Simulation summary

With PBEsol on HSE06 geometries, we obtain for a vacancy of Si next to interstitial F in 4H-SiC (space group P63mc) (4H polytype, charge -1, spin 1, on the hexagonal site of Si, about Cs symmetry) a net spin on all the C atoms of 1.74 electrons, a net spin on all the F atoms of 0.10 electrons and a net spin on all the Si atoms of 0.16 electrons.